DFT results

formula & space group & case & method & remark & result \\
\hline
wurtzite aluminum nitride & P6$_3$mc, No. 186 & C$_{N}$–Ti$_{Al}$ center, charge -1, spin 1/2, about Cs symmetry, nucleus: Ti with 1 C at 1.93 Å and 3 N at 2.02 to 2.10 Å, part of the defect and with the most spin & DD-PBE0 on HSE06 geometries & transition-metal guests' couplings missed their lab check; the orbital term is left out, and may be large & A$_{dip}$(⁴⁷Ti) (A∥ = A$_{iso}$ + 2A_dip) 15.3 MHz \\
an intermediate of the gas-phase ligand exchange Co(CH2CHCH2)(CO)3 + AlH(CH3)2 → CoH(CO)3 + Al(CH2CHCH2)(CH3)2 & - & singlet, with both the old and the new bonds, off the path & ωB97X-V & - & Co–C distance (bond broken in the reaction) 2.05 Å; Mayer bond order (MBO) of the Co–C bond cleaved during the reaction 0.89; Al–H distance (bond broken in the reaction) 1.86 Å; Mayer bond order (MBO) of the Al–H bond cleaved during the reaction 0.36; Co-H internuclear distance for the bond formed in going from reactants to products 1.53 Å; Mayer bond order (MBO) of the Co–H bond created during the reaction 0.51 \\
OH adlayer on the Ir(100) surface & - & 1.19 nm² cell & rev-vdW-DF2 & at best metastable in rev-vdW-DF2 & electron work function at a surface coverage of 15.1 nm⁻² 5.29 eV; mean Bader partial charge summed over each adsorbate, at 15.1 adsorbates per square nanometer -0.39 e \\
layered hexagonal (held flat) AlN with C on 4.17% of the anion sites and O on 4.17% of the anion sites & - & stress-free, Al48C2N44O2 cell & r²SCAN & not checked against measurements & total energy relative to the wurtzite structure 212.8 meV per formula unit \\
beta-silicon nitride & - & Si$_{N}$–Si$_{N}$ center, charge -1, spin 1/2, on the N site with 3 Si at a mean 1.73 Å and the N site with 3 Si at a mean 1.73 Å, about C1 symmetry, nucleus: Si with 4 Si at 2.17 to 2.25 Å, part of the defect, 2.17 Å from the atom with the most spin & DD-PBE0 on HSE06 geometries & this charge is never the stable one & net unpaired spin inside the atomic Voronoi polyhedron 0.035 electrons \\
isolated Cu adatom on 2 ML of pseudomorphic Ni on Ru(0001) & - & - & transition-state theory on r2SCAN+rVV10 with PBEsol's prefactor & not checked against measurements; a lower route may have been missed; a lower site may have been missed; the adatom is metastable, as it's lower once it enters or rearranges the surface; it's partly embedded in the top layer; the added element's arrangement is assumed & per-path rate constant for hopping in the lowest-barrier direction at 25 °C 2.6e+09 s⁻¹; per-path rate constant for hopping in the lowest-barrier direction at 100 °C 1.2e+10 s⁻¹; per-path rate constant for hopping in the lowest-barrier direction at 250 °C 6.5e+10 s⁻¹; per-path rate constant for hopping in the lowest-barrier direction at 400 °C 1.7e+11 s⁻¹ \\
alpha-alumina & - & Ga$_{Al}$–Zn$_{Al}$ center, charge 0, spin 1/2, about C1 symmetry, nucleus: O with 3 Al at 1.84 to 1.92 Å and 1 Zn at 2.16 Å, 2.66 Å from the atom with the most spin & HSE & HSE06, which gave the structure, may spread the hole too far & isotropic hyperfine interaction with the oxygen-17 nucleus -4.84 MHz; A$_{dip}$(¹⁷O) (A∥ = A$_{iso}$ + 2A_dip) -6.65 MHz; ¹⁷O quadrupolar coupling constant C$_Q$ 2.94 MHz; EFG asymmetry (V$_{xx}$ − V$_{yy}$)/V$_{zz}$ 0.22; net unpaired spin inside the atomic Voronoi polyhedron 0.036 electrons; PAW-sphere s spin population of the atom 0.001 electrons \\
N2H4 adsorbed on bare Cu(100) & - & coverage 0.99 per nm², intact & RPBE & - & d$_{min}$(N_ads-Cu_surf) 2.23 Å \\